Relaxed structures from a DFT study of interstitial C near the interface of Al2O3 on 4H-SiC(0001)

They can include metastable forms and reference structures, such as a clean host or a free molecule. Learned potentials proposed many of the starting structures, and made any amorphous part.

A periodic cell (Al50C76H4O81Si75, charge -1, net moment 1 μB), relaxed in HSE06:
286
Lattice="11.0974 0 0 -0.4268 11.0892 0 0.2194 0.2714 24.2736" pbc="T T T"
C 8.18 0.788 0.125
C 5.593 9.621 0.135
C 10.326 3.071 0.234
C 7.313 3.735 0.223
C 4.282 4.409 0.157
C 6.494 6.64 0.19
C 3.434 7.49 0.222
C 0.46 8.182 0.227
C 8.733 8.909 0.158
C 2.592 10.464 0.237
C 0.07 0.087 0.273
C 5.178 1.505 0.325
C 2.218 2.319 0.376
C 1.296 5.216 0.378
C 9.464 5.965 0.437
Si 4.737 6.164 0.724
Si 6.96 8.405 0.676
Si 6.485 0.248 0.807
Si 8.605 2.511 0.806
Si 3.915 9.196 0.847
Si 9.016 10.672 0.841
Si 0.465 1.83 0.894
Si 5.606 3.258 0.861
Si 7.727 5.443 0.911
Si 1.726 6.992 0.882
Si 0.885 9.89 0.881
Si 3.496 1.049 0.989
Si 2.644 4.036 1.009
Si 9.922 7.69 0.991
Si 10.709 4.727 1.069
C 7.044 8.471 2.519
C 4.726 6.215 2.631
C 6.468 0.281 2.727
C 8.598 2.514 2.734
C 3.879 9.183 2.701
C 9.045 10.672 2.737
C 3.485 1.031 2.836
C 0.501 1.8 2.783
C 5.603 3.276 2.766
C 7.726 5.47 2.796
C 1.762 6.951 2.785
C 9.902 7.701 2.839
C 0.923 9.919 2.77
C 2.625 4.011 2.853
C 10.718 4.732 2.897
Si 5.32 7.972 3.097
Si 1.764 0.546 3.421
Si 9.878 1.299 3.393
Si 6.883 2.019 3.37
Si 3.917 2.769 3.441
Si 8.987 4.232 3.438
Si 6.001 5.04 3.403
Si 3.067 5.753 3.416
Si 8.157 7.211 3.392
Si 2.202 8.68 3.405
Si 10.306 9.439 3.414
Si 7.327 10.146 3.352
Si 4.357 10.843 3.421
Si 0.915 3.502 3.468
Si 0.072 6.473 3.465
C 5.731 8.071 4.752
C 1.754 0.55 5.314
C 9.886 1.32 5.295
C 6.869 2.014 5.281
C 3.894 2.754 5.329
C 0.891 3.486 5.344
C 8.99 4.24 5.323
C 5.993 5.006 5.315
C 2.989 5.66 5.316
C 0.084 6.449 5.34
C 8.284 7.192 5.292
C 2.096 8.693 5.308
C 10.288 9.448 5.307
C 7.396 10.23 5.265
C 4.312 10.859 5.322
C 4.708 7.804 5.675
Si 7.064 8.486 5.831
Si 6.463 0.27 5.906
Si 3.466 1.028 5.936
Si 0.476 1.778 5.942
Si 8.57 2.516 5.924
Si 5.606 3.258 5.928
Si 2.587 3.964 5.948
Si 10.709 4.732 5.944
Si 7.722 5.507 5.916
Si 1.767 6.943 5.946
Si 9.928 7.699 5.931
Si 0.869 9.925 5.938
Si 9.042 10.7 5.921
Si 4.638 6.08 6.064
Si 3.723 9.222 6.056
C 6.435 0.282 7.799
C 3.449 1.038 7.83
C 0.468 1.768 7.832
C 8.56 2.512 7.818
C 5.6 3.251 7.825
C 2.6 3.982 7.843
C 10.708 4.73 7.831
C 7.726 5.484 7.805
C 1.753 6.943 7.841
C 9.869 7.706 7.813
C 6.85 8.424 7.751
C 0.89 9.909 7.835
C 8.999 10.661 7.811
C 4.71 6.152 7.929
C 3.82 9.201 7.929
Si 8.126 0.782 8.438
Si 5.167 1.522 8.432
Si 10.27 2.996 8.437
Si 9.43 5.985 8.44
Si 6.441 6.698 8.444
Si 8.56 8.925 8.422
Si 5.575 9.649 8.445
Si 10.704 11.128 8.449
Si 2.175 2.266 8.464
Si 7.301 3.773 8.455
Si 4.306 4.447 8.502
Si 1.32 5.215 8.468
Si 3.445 7.436 8.497
Si 0.469 8.177 8.463
Si 2.57 10.431 8.517
C 8.099 0.777 10.339
C 5.162 1.538 10.31
C 10.255 2.982 10.32
C 9.446 5.999 10.315
C 6.455 6.699 10.339
C 8.554 8.932 10.308
C 10.708 11.112 10.332
C 2.178 2.274 10.379
C 7.31 3.795 10.376
C 4.311 4.456 10.386
C 1.317 5.199 10.379
C 3.437 7.431 10.39
C 0.473 8.162 10.361
C 5.572 9.64 10.363
C 2.579 10.435 10.413
Si 0.452 1.756 10.909
Si 8.539 2.498 10.898
Si 5.617 3.249 10.936
Si 10.673 4.722 10.94
Si 8.976 10.651 10.905
Si 6.387 0.277 10.98
Si 3.473 1.07 10.986
Si 2.606 3.992 10.974
Si 7.776 5.541 11.031
Si 4.755 6.205 10.955
Si 1.735 6.913 10.988
Si 9.841 7.721 10.955
Si 6.859 8.413 10.994
Si 3.859 9.16 10.969
Si 0.882 9.881 10.975
H 0.469 1.711 12.384
H 4.744 6.181 12.448
O 10.565 4.661 12.524
O 9.056 10.733 12.541
O 6.156 0.317 12.61
O 8.425 2.441 12.564
O 5.622 3.187 12.61
O 9.729 7.901 12.61
O 6.901 8.281 12.594
O 3.736 9.251 12.626
O 0.853 9.677 12.621
O 3.632 1.175 12.664
O 2.761 4.013 12.656
O 7.994 5.706 12.663
O 1.81 6.866 12.654
Al 8.105 7.428 13.548
Al 4.23 10.823 13.476
Al 4.029 2.919 13.565
Al 9.55 1.049 13.739
Al 9.351 4.109 13.66
Al 1.995 8.486 13.685
Al 10.154 9.437 13.685
Al 6.906 2.38 13.767
Al 2.542 5.424 13.94
O 10.313 2.62 14.135
O 10.457 11.121 14.412
O 7.947 1.036 14.602
O 7.742 3.783 14.598
O 8.69 8.906 14.614
O 2.702 10.143 14.605
O 5.147 1.979 14.657
O 3.931 4.405 14.737
O 2.868 7.087 14.734
O 0.462 8.774 14.79
O 1.999 1.667 14.898
Al 1.068 11.043 14.877
O 1.259 4.55 14.968
Al 0.69 2.803 15.057
O 9.769 5.224 15.055
O 5.128 10.486 15.145
O 7.626 6.822 15.235
Al 7.964 5.15 15.731
Al 6.672 11.191 15.777
Al 0.137 5.491 15.987
Al 3.806 9.625 16.071
Al 8.139 8.386 16.217
Al 4.737 1.381 16.252
Al 4.438 4.396 16.422
Al 2.835 7.17 16.489
O 10.939 2.412 16.635
O 0.971 6.893 16.628
Al 0.363 8.619 16.615
O 0.565 10.68 16.623
O 6.223 4.381 16.767
O 4.52 8.013 16.826
O 6.396 1.386 16.901
O 2.304 8.89 16.853
O 7.356 10.019 16.884
O 3.459 11.129 17.032
O 4.044 2.779 17.139
O 9.69 8.446 17.16
O 8.895 5.098 17.323
O 3.249 5.54 17.269
Al 0.218 0.962 17.553
O 0.345 4.713 17.643
Al 6.836 2.953 17.705
O 7.277 7.454 17.706
Al 10.029 3.588 17.758
Al 1.902 10.451 17.858
O 8.519 2.655 18.096
Al 5.619 7.79 18.21
O 1.829 1.111 18.365
Al 1.877 5.175 18.417
Al 8.651 6.521 18.362
O 9.622 11.247 18.505
Al 3.265 2.116 18.578
O 0.58 9.063 18.599
Al 7.12 10.323 18.671
O 5.533 9.5 18.868
Al 9.899 9.11 18.988
O 10.626 2.627 19.23
O 2.368 3.561 19.201
Al 9.139 1.473 19.398
O 6.157 3.473 19.367
O 9.829 7.263 19.438
O 2.669 10.024 19.364
O 7.369 0.82 19.541
O 4.597 1.198 19.47
O 5.353 6.471 19.521
O 8.17 9.294 19.592
O 1.689 6.432 19.688
Al 4.294 10.477 19.66
O 8.132 5.545 19.762
Al 1.768 8.418 19.829
Al 6.476 5.134 19.944
Al 1.001 2.846 20.114
Al 5.902 2.063 20.464
O 3.383 8.139 20.569
O 10.21 9.778 20.835
Al 9.431 6.3 20.93
O 1.516 1.377 21.025
Al 4.413 6.905 21.081
O 9.613 1.19 21.201
O 0.677 4.176 21.203
Al 1.516 5.795 21.436
Al 8.566 9.207 21.381
O 4.522 10.324 21.417
Al 11.149 0.281 21.491
O 1.357 9.063 21.519
O 4.406 2.549 21.601
O 3.422 5.462 21.597
O 11.033 6.821 21.744
O 8.301 7.427 21.721
O 7.196 2.345 21.791
O 6.457 5.154 21.773
O 5.735 7.886 21.841
O 9.246 4.702 22.017
Al 3.029 9.33 22.018
O 7.308 10.363 21.957
Al 2.96 1.442 22.131
Al 8.263 0.956 22.387
Al 7.654 3.963 22.533
Al 5.779 9.611 22.456
Al 3.935 4.051 22.622
Al 6.897 6.792 22.55
Al 0.06 8.455 22.585
Al 10.838 4.22 22.754
O 2.749 10.956 23.008
O 0.421 0.421 23.134
O 3.493 8.002 23.076
O 9.481 9.185 23.053
O 2.605 2.808 23.192
O 1.237 5.258 23.235
H 5.368 1.779 23.506
H 9.721 6.277 23.622

A periodic cell (Al100C151H8O162Si150, charge +2), relaxed in HSE06:
571
Lattice="10.6706 11.0892 0 -11.5242 11.0892 0 0.2194 0.2714 24.2736" pbc="T T T"
C 0.361 8.271 0.14
C -3.362 11.883 0.128
C 7.74 11.876 0.118
C -0.789 3.063 0.199
C -3.796 3.741 0.213
C 1.28 5.207 0.203
C -4.63 6.654 0.224
C -5.535 9.628 0.186
C 5.577 9.621 0.186
C -1.211 14.173 0.227
C -4.218 14.832 0.219
C -7.239 15.523 0.171
C 3.843 15.521 0.181
C -5.038 17.735 0.247
C -0.002 19.294 0.212
C 0.043 0.085 0.292
C -7.68 7.515 0.281
C -2.463 8.919 0.254
C -8.527 10.477 0.275
C 2.581 10.475 0.279
C -0.389 11.183 0.296
C -6.362 12.605 0.325
C 4.738 12.602 0.324
C -2.858 19.992 0.257
C 2.207 2.337 0.371
C -1.655 5.984 0.415
Si 1.669 7.039 0.352
C 3.441 7.503 0.387
C 1.777 13.42 0.375
C 0.855 16.322 0.369
C -2.067 17.065 0.434
Si -2.507 2.51 0.784
Si -6.375 6.188 0.771
Si 4.759 6.163 0.776
Si -4.238 8.402 0.796
Si 6.893 8.392 0.803
Si -5.053 11.35 0.81
Si 6.055 11.357 0.805
Si -2.926 13.605 0.796
Si 5.168 14.358 0.849
Si 0.45 1.833 0.877
Si -3.387 5.446 0.898
Si -7.197 9.209 0.91
Si 3.922 9.231 0.914
Si -10.235 9.894 0.888
Si 0.864 9.916 0.878
Si -2.117 10.682 0.861
Si 8.991 10.673 0.859
Si 0.019 12.934 0.881
Si -5.916 14.35 0.851
Si -3.786 16.528 0.911
Si 1.266 18.102 0.87
Si 2.635 4.066 0.966
Si -0.409 4.734 0.988
Si -1.231 7.71 0.962
Si -8.046 12.156 0.988
Si 3.055 12.165 0.992
Si 2.199 15.142 1.004
Si -1.616 18.785 0.996
Si -0.822 15.827 1.06
C 1.209 6.787 2.31
C -2.514 2.501 2.716
C -6.375 6.224 2.709
C 4.795 6.219 2.72
C -4.229 8.445 2.715
C 6.916 8.44 2.723
C -5.062 11.384 2.729
C 6.054 11.391 2.725
C -2.928 13.607 2.729
C 0.49 1.805 2.774
C 2.609 4.045 2.833
C -0.429 4.678 2.843
C -3.384 5.467 2.787
C -1.291 7.73 2.829
C -7.224 9.207 2.783
C 3.945 9.242 2.789
C -10.191 9.925 2.779
C 0.918 9.917 2.783
C -2.079 10.664 2.761
C 9.022 10.665 2.757
C -8.059 12.144 2.83
C 3.043 12.148 2.837
C 0.056 12.894 2.778
C -5.922 14.357 2.758
C 5.168 14.355 2.754
C -3.77 16.555 2.796
C 1.317 18.056 2.777
C -1.642 18.794 2.85
C 2.184 15.113 2.85
C -0.804 15.828 2.89
C 2.163 7.104 3.063
Si -1.232 1.297 3.394
Si -2.15 4.195 3.423
Si -5.1 4.995 3.391
Si -3.008 7.21 3.41
Si -5.939 7.949 3.365
Si 5.221 7.956 3.387
Si -8.921 8.69 3.417
Si -0.812 9.446 3.436
Si -3.793 10.161 3.384
Si 7.324 10.165 3.386
Si -6.759 10.906 3.421
Si 4.377 10.954 3.428
Si -9.774 11.641 3.422
Si 1.32 11.672 3.427
Si -1.662 12.391 3.401
Si -4.631 13.109 3.372
Si 6.459 13.117 3.369
Si -7.609 13.859 3.434
Si 3.479 13.886 3.442
Si -2.515 15.315 3.442
Si -5.454 16.063 3.405
Si 2.61 16.849 3.42
Si -3.352 18.291 3.418
Si -1.226 20.528 3.424
Si 0.9 3.501 3.465
Si 3.252 5.625 3.537
Si -0.234 6.385 3.489
Si 2.292 8.926 3.531
Si 0.482 14.602 3.468
Si -0.366 17.566 3.468
C -1.228 1.303 5.293
C 0.913 3.512 5.335
C -2.094 4.244 5.308
C -5.082 4.997 5.286
C 0.05 6.468 5.31
C -2.948 7.211 5.297
C -5.928 7.948 5.272
C 5.181 7.95 5.288
C -8.913 8.687 5.308
C -0.797 9.439 5.314
C -3.79 10.161 5.281
C 7.312 10.164 5.283
C -6.772 10.906 5.303
C 4.334 10.914 5.309
C -9.767 11.645 5.307
C 1.331 11.649 5.312
C -1.655 12.39 5.298
C -4.642 13.117 5.278
C 6.455 13.121 5.275
C -7.623 13.866 5.316
C 3.474 13.869 5.321
C 0.485 14.599 5.34
C -2.513 15.331 5.325
C -5.493 16.084 5.298
C 2.614 16.832 5.311
C -0.369 17.561 5.341
C -3.363 18.299 5.306
C -1.226 20.529 5.309
C 3.07 5.723 5.364
C 2.2 8.72 5.36
Si 0.478 1.777 5.942
Si -3.378 5.484 5.926
Si -6.352 6.231 5.929
Si 1.766 6.966 5.947
Si -1.248 7.72 5.938
Si -4.231 8.445 5.924
Si 6.892 8.446 5.933
Si -7.204 9.178 5.928
Si -2.093 10.67 5.927
Si 9.016 10.665 5.925
Si -5.067 11.393 5.92
Si 6.042 11.4 5.926
Si -8.056 12.131 5.931
Si 3.044 12.146 5.937
Si 0.049 12.88 5.947
Si -2.944 13.611 5.935
Si 8.151 13.608 5.931
Si -5.907 14.355 5.929
Si 5.184 14.362 5.925
Si 2.192 15.105 5.946
Si -3.782 16.575 5.938
Si -1.653 18.801 5.936
Si 0.482 21.006 5.938
Si 2.62 3.986 5.97
Si -0.385 4.726 5.954
Si 4.786 6.234 5.965
Si 3.929 9.196 5.963
Si 0.894 9.943 5.968
Si -0.802 15.833 5.954
Si 1.336 18.055 5.952
C 0.485 1.782 7.82
C 2.62 4.003 7.837
C -0.378 4.742 7.823
C -3.36 5.492 7.801
C 4.76 6.231 7.833
C 1.76 6.955 7.819
C -1.231 7.711 7.802
C -4.225 8.442 7.805
C 6.878 8.444 7.814
C -7.206 9.18 7.819
C 3.9 9.185 7.837
C 0.909 9.915 7.832
C -2.089 10.666 7.807
C 9.011 10.667 7.806
C -5.075 11.39 7.801
C 6.025 11.393 7.805
C -8.056 12.138 7.809
C 3.041 12.14 7.813
C 0.057 12.871 7.825
C -2.949 13.612 7.819
C 8.148 13.614 7.814
C -5.908 14.363 7.81
C 5.188 14.364 7.807
C 2.193 15.098 7.827
C -0.802 15.831 7.831
C -3.782 16.583 7.813
C 4.323 17.319 7.814
C 1.336 18.045 7.832
C -1.655 18.803 7.809
C 0.486 21 7.818
Si -0.812 3.004 8.44
Si -1.661 5.992 8.446
Si -2.522 8.94 8.441
Si 8.585 8.94 8.446
Si -0.377 11.144 8.448
Si -3.383 11.885 8.446
Si 7.72 11.886 8.445
Si -6.344 12.633 8.429
Si 4.755 12.638 8.431
Si -1.238 14.099 8.443
Si 3.904 15.592 8.444
Si -0.797 22.226 8.44
Si 1.331 5.227 8.465
Si -4.638 6.716 8.455
Si 3.47 7.458 8.464
Si 0.473 8.185 8.456
Si -5.501 9.668 8.462
Si 5.61 9.673 8.475
Si -8.484 10.418 8.457
Si 2.615 10.426 8.466
Si -9.329 13.363 8.458
Si 1.768 13.374 8.455
Si -4.205 14.873 8.463
Si 6.888 14.873 8.458
Si -7.188 15.588 8.452
Si 0.907 16.32 8.468
Si -2.077 17.083 8.453
Si -5.051 17.808 8.471
Si 3.041 18.545 8.46
Si 0.052 19.273 8.457
C -0.824 2.992 10.313
C -1.64 6.009 10.31
C -4.63 6.71 10.334
C 0.484 8.168 10.341
C -2.524 8.945 10.313
C 8.576 8.946 10.319
C -0.369 11.125 10.323
C -3.405 11.878 10.338
C 7.694 11.879 10.336
C -6.344 12.648 10.296
C 4.752 12.649 10.297
C -1.251 14.082 10.318
C -7.19 15.584 10.337
C 3.905 15.585 10.335
C -2.064 17.099 10.319
C -5.054 17.802 10.346
C 0.059 19.26 10.346
C -0.793 22.213 10.318
C 1.33 5.212 10.363
C 3.456 7.451 10.352
C -5.511 9.66 10.362
C 5.591 9.664 10.372
C -8.485 10.432 10.359
C 2.612 10.433 10.362
C -9.323 13.374 10.359
C 1.774 13.377 10.36
C -4.196 14.896 10.373
C 6.898 14.896 10.368
C 0.903 16.301 10.37
C 3.031 18.54 10.353
Si 0.477 1.768 10.902
Si 2.63 4.008 10.946
Si -0.411 4.732 10.939
Si 4.767 6.228 10.947
Si -2.099 10.662 10.909
Si 9.002 10.664 10.908
Si 0.049 12.86 10.906
Si -2.966 13.599 10.902
Si 8.128 13.601 10.898
Si -5.894 14.361 10.92
Si 5.198 14.364 10.922
Si -0.835 15.821 10.946
Si 4.339 17.317 10.944
Si -3.312 5.551 11.031
Si 1.752 6.927 10.967
Si -1.242 7.729 10.958
Si -4.223 8.427 10.993
Si 6.88 8.431 11.004
Si -7.218 9.172 10.959
Si 3.88 9.175 10.961
Si 0.908 9.887 10.954
Si -5.12 11.387 10.981
Si 5.98 11.394 10.983
Si -8.03 12.162 10.962
Si 3.065 12.165 10.963
Si 2.203 15.101 10.951
Si -3.733 16.642 11.04
Si 1.328 18.017 10.97
Si -1.663 18.821 10.963
Si 0.483 20.976 10.956
H 0.505 1.723 12.375
H 4.733 6.204 12.436
H 0.074 12.814 12.38
H 4.315 17.29 12.434
O -0.53 4.667 12.518
O -2.02 10.738 12.54
O 9.076 10.742 12.539
O -0.951 15.749 12.526
O 2.788 4.023 12.622
O 1.833 6.878 12.624
O -1.353 7.904 12.607
O -4.187 8.292 12.589
O 6.914 8.297 12.599
O -7.342 9.265 12.609
O 3.76 9.267 12.608
O 0.889 9.68 12.592
O -5.35 11.431 12.608
O 5.752 11.451 12.611
O -7.883 12.257 12.637
O 3.209 12.255 12.637
O -3.079 13.535 12.562
O 8.004 13.541 12.556
O -5.898 14.291 12.588
O 5.189 14.289 12.592
O 2.361 15.115 12.63
O 1.41 17.971 12.631
O -1.774 18.996 12.614
O 0.463 20.775 12.598
O -3.103 5.72 12.656
O -3.527 16.814 12.663
Al -2.987 7.431 13.547
Al -6.857 10.835 13.472
Al 4.245 10.84 13.473
Al -7.482 14.008 13.548
Al 3.605 14.008 13.557
Al -3.41 18.52 13.553
Al -1.739 4.087 13.654
Al 2.002 8.486 13.671
Al -0.937 9.436 13.684
Al 6.478 13.447 13.747
Al -2.15 15.179 13.672
Al 1.582 19.579 13.676
Al -1.36 20.527 13.689
Al -1.953 12.132 13.752
Al 9.137 12.126 13.755
Al -4.609 13.459 13.754
Al 2.556 5.416 13.928
Al 2.126 16.509 13.938
O -0.766 2.609 14.113
O -1.187 13.699 14.146
O -0.617 11.114 14.409
O 10.473 11.114 14.414
O -3.358 3.768 14.582
O -2.405 8.909 14.608
O -8.38 10.136 14.602
O 2.711 10.137 14.594
O -3.56 12.118 14.598
O 7.53 12.117 14.602
O 4.715 13.048 14.637
O -6.362 13.064 14.63
O -3.772 14.864 14.586
O -2.825 19.998 14.614
O 3.942 4.399 14.715
O 2.872 7.08 14.716
O 3.505 15.483 14.734
O 2.442 18.171 14.729
O 0.468 8.76 14.763
O 0.051 19.874 14.78
O 1.269 4.535 14.944
Al -10.016 11.036 14.886
Al 1.09 11.046 14.878
O -9.501 12.746 14.886
O 1.602 12.754 14.898
Al 0.705 2.783 15.042
O -1.33 5.206 15.046
O 0.843 15.632 14.964
O 5.135 10.483 15.138
Al 0.286 13.882 15.071
O -1.749 16.304 15.059
O -3.461 6.818 15.232
O -5.971 10.511 15.157
O -3.885 17.909 15.238
Al -3.138 5.135 15.709
Al -3.557 16.228 15.722
Al -4.405 11.187 15.776
Al 6.679 11.183 15.776
Al 0.143 5.472 15.96
Al -0.281 16.572 15.984
Al -7.294 9.625 16.074
Al 3.808 9.614 16.057
Al -2.95 8.379 16.209
Al -6.767 12.443 16.221
Al 4.308 12.454 16.239
Al -3.373 19.467 16.212
Al -7.07 15.47 16.398
Al 4.006 15.472 16.422
Al 2.836 7.154 16.471
Al 2.406 18.252 16.485
O -0.163 2.372 16.606
O 0.968 6.874 16.613
Al 0.372 8.606 16.581
O -10.527 10.681 16.637
O 0.583 10.663 16.623
O 0.542 17.98 16.624
Al -0.057 19.707 16.603
O -0.553 13.47 16.653
O -6.577 8.016 16.82
O 4.521 8.011 16.818
O 2.294 8.869 16.831
O -5.286 15.467 16.754
O 5.79 15.461 16.761
O -8.798 8.885 16.857
O -3.736 10.011 16.891
O 7.351 10.005 16.892
O -5.115 12.466 16.894
O 5.967 12.465 16.896
O -7.645 11.132 17.04
O 3.467 11.11 17.034
O -1.393 8.459 17.138
O -7.457 13.849 17.107
O 3.618 13.848 17.142
O 3.26 5.525 17.242
O -1.824 19.537 17.153
O -2.221 5.052 17.31
O -2.633 16.153 17.324
O 2.821 16.622 17.271
Al 0.212 0.955 17.58
O 0.34 4.676 17.612
Al -0.185 12.018 17.573
O -0.079 15.79 17.641
Al -1.07 3.548 17.72
O -3.81 7.445 17.707
Al -4.668 14.035 17.681
Al 6.413 14.035 17.687
O -4.231 18.532 17.709
Al -1.481 14.652 17.757
Al -9.197 10.441 17.866
Al 1.919 10.411 17.859
O -2.989 13.709 18.088
O 8.091 13.71 18.099
Al -5.473 7.782 18.192
Al 5.634 7.783 18.178
Al -2.469 6.463 18.35
Al 1.88 5.138 18.367
O 1.422 12.146 18.407
O -9.695 12.195 18.401
Al 1.451 16.25 18.418
Al -2.876 17.57 18.357
O 9.631 11.187 18.533
Al -8.225 13.178 18.539
O 0.567 9.066 18.634
O -1.437 11.213 18.552
Al 2.842 13.182 18.579
O 0.142 20.153 18.63
Al -3.988 10.318 18.671
Al 7.124 10.306 18.675
Al -1.221 9.065 18.941
O -5.56 9.481 18.887
O 5.554 9.462 18.907
Al -1.639 20.172 18.962
O -0.444 2.535 19.166
O 2.398 3.538 19.166
O -0.894 13.699 19.248
O 1.942 14.628 19.207
O 2.74 9.893 19.315
O -1.294 7.238 19.409
O -8.418 9.993 19.359
Al -2.372 12.544 19.399
Al 8.712 12.528 19.386
O -5.356 14.543 19.352
O 5.725 14.544 19.36
O -1.725 18.345 19.438
O -5.741 6.458 19.508
O 5.365 6.464 19.511
O -6.918 12.266 19.471
O 4.158 12.251 19.508
O 1.683 6.399 19.635
O -2.917 9.311 19.603
O 8.184 9.307 19.621
O -4.156 11.903 19.553
O 6.931 11.889 19.557
Al -6.803 10.459 19.67
Al 4.312 10.451 19.671
O 1.255 17.516 19.69
O -2.972 5.506 19.763
Al 1.752 8.395 19.835
O -3.394 16.604 19.766
Al 1.343 19.502 19.836
Al -4.631 5.113 19.936
Al -5.045 16.195 19.933
Al 1.036 2.774 20.038
Al 0.578 13.926 20.13
Al -5.588 13.12 20.433
Al 5.488 13.137 20.451
O -7.728 8.12 20.61
O 3.282 8.031 20.714
Al -1.673 6.29 20.911
Al -2.131 17.395 20.932
Al 4.402 6.815 21.016
Al -6.674 6.885 21.047
O -0.925 9.683 20.997
O -1.322 20.794 20.981
O 0.624 4.128 21.091
O -10.004 12.441 21.056
O 1.086 12.455 21.065
O -1.912 12.234 21.209
O 9.187 12.258 21.197
O 0.243 15.268 21.206
Al 1.48 5.747 21.346
Al -2.634 9.191 21.397
Al 8.515 9.188 21.407
O 4.479 10.241 21.447
O -6.613 10.324 21.438
Al 1.065 16.902 21.429
O 1.337 9.173 21.497
Al -0.373 11.351 21.503
Al 10.723 11.355 21.5
O 0.932 20.151 21.528
O 3.414 5.405 21.571
O -7.087 13.616 21.606
O 3.993 13.635 21.619
O 2.991 16.559 21.608
O -0.054 6.859 21.714
O -2.819 7.395 21.708
O -0.538 17.926 21.75
O -3.328 18.501 21.698
O -4.661 5.148 21.779
O -5.375 7.878 21.849
O -4.317 13.431 21.791
O 6.769 13.426 21.794
O -5.103 16.23 21.779
O -1.861 4.685 22.007
O 5.564 7.831 21.994
Al -8.084 9.318 22.04
O -3.87 10.369 21.961
O 7.259 10.357 21.968
O -2.298 15.8 22.028
Al 2.988 9.281 22.05
Al -8.522 12.509 22.119
Al 2.558 12.524 22.137
Al -0.086 8.596 22.436
Al -3.277 12.029 22.38
Al 7.83 12.036 22.373
Al -3.456 3.96 22.515
Al -5.378 9.594 22.494
Al 5.761 9.598 22.492
Al -3.876 15.046 22.52
Al -0.449 19.613 22.532
Al -4.221 6.786 22.564
Al -7.564 15.119 22.6
Al 3.511 15.154 22.619
Al -4.69 17.862 22.587
Al -0.281 4.109 22.657
Al -0.7 15.326 22.742
O 1.218 5.107 23.113
O -7.555 8.069 23.146
O -1.807 9.161 23.129
O -8.353 10.95 23.052
O 2.779 10.94 23.059
O -2.184 20.209 23.134
O 2.642 2.786 23.194
O -11.168 11.436 23.155
O -0.038 11.414 23.159
O 2.187 13.896 23.197
O 0.796 16.36 23.232
O 3.128 7.886 23.252
H -6.165 12.87 23.505
H 4.928 12.873 23.504
H -1.387 6.297 23.599
H -1.793 17.386 23.62
